Q: What does r²SCAN give for an O vacancy with added H near the interface of orthorhombic HfO2(100) on amorphous SiO2 (0.3 Å into the orthorhombic HfO2 from interface 1) (remark: one site in one model; the passivant doesn't stay bonded at the defect; its depth differs with its charge; not checked against measurements)?
A: The binding energy (positive if bound) relative to interstitial H 6.4 Å into the amorphous SiO2 (Fermi level at the VBM of orthorhombic HfO2) is 1.13 eV and the binding energy (positive if bound) relative to interstitial H 6.4 Å into the amorphous SiO2 (Fermi level at mid-gap of orthorhombic HfO2) is 1.13 eV.